We ran rev-vdW-DF2 on the band of the Si-O stretch of O bonded to Hf and Si (mixed with the Hf-O stretch of O bonded to Hf and Si; one mode per cell) at the reacting site after the step O-HfCl3* + H → O-HfCl2* + HCl (earlier: HfCl4 binds at O-H and loses Cl as HCl) on low-cristobalite SiO$_{2}$(101) (single-silanol coverage: 4.9 nm⁻²) (1.6 nm² per periodic cell) (remark: the product may have lower forms) and found that its average length of the bonds undergoing the stretching vibration is 1.622 Å.